First-principles data

Task: estimate the DFT-HSE06 result for the (110) surface of CoNi2Te2 (space group Ibam, No. 72) (10.3 Å film).
Answer: calculated band gap Eg 0.00 eV